r²SCAN run on Zn₄Cu₉Ca (space group I4/mcm) finished: bulk modulus K = 112 GPa